Within r2SCAN meta-GGA, the C recoil in SiC (F-43m) (29.7 eV PKA bonded to 4 Si, 184-atom supercell, 0 K, recoil along [-0.08 -1 -0.75], 33° from the direction to a bonded neighbor, impact parameter 0.5 Å relative to the C atom 3.0 Å ahead, single trajectory) (remark: not checked against measurements) is found to have an E_stored (relaxed defect configuration) of 6.41 eV.
Within r²SCAN molecular dynamics, the Ge recoil in ordered Si0.5Ge0.5 (F-43m) (PKA bonded to 4 Si, 144-atom supercell, T = 0 K, recoil about 3° off [-1-1-1] and 3° from the direction to a bonded neighbor, impact parameter 0.1 Å with the Si atom 2.4 Å ahead) (remark: not checked against measurements) is found to have a total formation energy of the relaxed defects left by a recoil of 11.9 eV of 7.41 eV.
A recoiling N atom in AlN (P63mc) (wurtzite structure, bonded to 4 Al, 192-atom cell at 0 K, kicked about 3° off the line of one of its bonds, away from that neighbour, 68° from pointing at a bonded neighbour, 106° from the c axis, on a line that passes 1.4 Å from the N atom 4.1 Å ahead, one trajectory after a recoil of 22.6 eV) was studied in RPBE on r²SCAN geometries (remark: not checked against measurements), where its E_stored (relaxed defect configuration) equals 9.29 eV.
Within RPBE on r²SCAN geometries, the N recoil in Si3N4 (β-Si3N4 structure, single trajectory of a PKA given 15.7 eV, initially on a threefold axis and coordinated by 3 Si, 182-atom supercell, T = 0 K, recoil direction [-0.17 -0.01 0.19 -1], 70° from the direction to a bonded neighbor, impact parameter 1.2 Å with the N atom 3.8 Å ahead) (remark: not checked against measurements) is found to have an E_stored (relaxed defect configuration) of 7.76 eV.